First-principles data

r2SCAN+SOC gives MgScPt₄Si₂ [Amm2, orthorhombic] an electronic DOS in a window of about ±0.4 eV centered on the Fermi energy of 0.286 states/eV per atom.

HSE12s gives Sc4SbAs3O12 [R3m] (remark: doubtful: it includes the strain energy of another functional's geometry) a ΔE_mix vs. R3m ScAsO₃ and R3m ScSbO₃ of 2.655 meV atom⁻¹.

HSE06 predicts that the (100) surface of WCrB [Immm] (7.6 Å film) (remark: doubtful: it includes the strain energy of another functional's geometry) has an E_surf of 4.3 J m⁻².

HSE06 predicts that a Hg_Zn⁰ center (site 1 of 4) in MgHgZn₄S₆ [P3m1, trigonal] (periodic cell with 36 atoms) has a calculated largest gap near E_F of 2.014 eV and a calculated highest occupied to lowest unoccupied eigenvalue gap of 2.014 eV.

r²SCAN gives a F_O center (next to 1 Fe and 1 Ti) in SrBiFeTiO₆ [R3, rhombohedral] (1 out of 24) (remark: not the ground state) a M_tot per cell of 19 μB and a highest spin magnetic moment among all atomic sites of 3.979 μB.

HSE12 gives Cs substituting for K in K2H2FeOF5 [C2/c] (1 in 8) a calculated largest gap near E_F of 5.981 eV, a calculated highest occupied to lowest unoccupied eigenvalue gap of 5.981 eV, a M_tot per cell of 20 μB and a highest spin magnetic moment among all atomic sites of 4.285 μB.

r²SCAN gives a V_O⁰ center (next to 1 Cu and 2 Ir) in IrCuO₄ [I4₁md, tetragonal] (periodic cell with 24 atoms) a mean outward displacement of first-shell atoms from the defect site of 0.076 angstrom and a largest displacement magnitude among host-lattice atoms of 0.191 angstrom.

HSE06 gives the (100) facet of BeCN₂ [I4̄m2, tetragonal] (14.8-Å-thick slab) a mean distance to the closest neighbouring atom of 1.336 angstrom, a z_max − z_min of the slab's atomic positions of 13.80 angstrom and a min. internuclear distance of 1.171 angstrom.